| Compound | Space group | System | Theory | Remark | Result |
|---|---|---|---|---|---|
| LaPd2Al | R-3m | - | PET-OMAD-S (machine-learned potential) | - | elastic stiffness coefficient c44 13.93 GPa; ν_H 0.381; polycrystalline longitudinal sound velocity 3.729 km/s; v_t (polycrystal) 1.634 km/s; Debye temperature derived from elastic moduli 201.2 K |
| tetragonal GaAl3N4 | P-4m2 | ε_biax = -2.4% in the (001) plane | r²SCAN | - | V/N 10 Å³ per atom |
| orthorhombic Li2GeSe2Te | Imm2 | - | r²SCAN | without LO-TO splitting | top zone-centre optical mode 361 cm⁻¹ |
| alpha-MoCl3 | C2/m | - | vdW-DF-cx | - | net spin moment 0.0 μ_B/atom |
| hexagonal InAuO2 | P6_3/mmc | - | r2SCAN+rVV10 | - | E_f -1.2 eV atom⁻¹ |
| tetragonal Au2HgGeTe4 | I-42m | in the unit cell of Au2HgSiTe4 | TPSS | - | N(E) within ~0.2 eV of E_F 0.124 states/eV per atom |
| tetragonal Ti2TaIn | P4/mmm | - | HSE | - | theoretical band-gap energy 0.0 eV |
| monoclinic SbAlPAs | Cc | in the unit cell of TlAlPAs | r²SCAN | - | frequency of the lowest Γ-point optical mode (negative values denote imaginary frequencies) 16.31 cm⁻¹ |
| tetragonal PdCuAl2 | P4/mmm | - | GGA-PBEsol | - | Debye temperature derived from elastic moduli 387.6 K |
| tetragonal TiMo | I4/mmm | in the unit cell of TiNb | r2SCAN+SOC | - | N(E) within ~0.2 eV of E_F 1.416 states/eV per atom |
| rhombohedral Ba2Ir2Zn | R-3m | - | r²SCAN | - | density 7.185 g/cm³; mean NN distance 2.683 Å; length of lattice vector a 4.496 Å; lattice parameter c 28.69 Å; avg. NN distance at the Ir site (7 neighbors) 2.635 Å |
| orthorhombic In2Ge2Ga2Te3Se3 | Amm2 | - | GGA-PBEsol | - | V/N 25 Å³ per atom |
| orthorhombic TaW5 | Cmmm | pressurized to 3 GPa | HSE | - | V/N 16 Å³ per atom |
| tetragonal LaNiGa3 | I4mm | - | AM05 | - | N(E) within ~0.2 eV of E_F 0.497 states/eV per atom |
| CdMg3ZnS2Te3 | Cm | -0.8% biaxial strain in the (001) plane | r²SCAN | - | V/N 28 Å³ per atom |
| tetragonal MgSc3Pd2 | P4/mmm | - | GGA-PBEsol | without LO-TO splitting | top zone-centre optical mode 286 cm⁻¹ |
| tetragonal Zr2RuIn | P4/mmm | - | AM05 | - | V/N 19 Å³ per atom |
| trigonal HgB2C8N8 | P-3m1 | - | r2SCAN+D3(BJ) | without LO-TO splitting | top zone-centre optical mode 2338 cm⁻¹ |
| tetragonal Ba3Ca | P4/mmm | - | r2SCAN-L | doubtful | Fermi velocity averaged over the Fermi surface 1.836 10⁵ m/s |
| monoclinic GaNbO4 | C2/m | - | r2SCAN+D3(BJ)-ATM | doubtful: it includes the strain energy of another functional's geometry | E_f -2.6 eV atom⁻¹ |
| PbSn4SeTe4 | I4mm | +2% biaxial strain in the (100) plane | DFT-LDA | - | theoretical band-gap energy 0.0 eV |
| tetragonal Sr2PtH4 | I4/mmm | - | PET-OMAD-S (machine-learned potential) | - | bulk modulus 44 GPa |
| hexagonal BaLaGa4 | P6/mmm | - | GGA-PBEsol | - | elastic stiffness coefficient c33 84.87 GPa; elastic stiffness coefficient c44 34.97 GPa; direction-averaged ω_p 2.599 eV; bare in-plane plasma frequency ω_p,ab 3.145 eV; c-axis unscreened plasma energy 0.696 eV; ρ_0λ averaged over transport directions 30.88 10⁻¹⁶ Ω m² |
| orthorhombic YTeF | Cmcm | - | GGA-PBEsol | - | average high-frequency dielectric constant 6.673; static refractive index n(0) averaged over directions 2.583 |